Simulation summary

## orthorhombic Cd₃Se₂Te [Cmc2₁], (010) in-plane biaxial strain of -1%
PBEsol results
lattice constant a: 4.357 Å
lattice constant b: 22.63 Å
lattice constant c: 7.248 Å
density: 5.788 g/cm³
mean distance to the nearest neighbour: 2.655 Å
shortest distance from Cd to its first shell of neighbours: 2.620 Å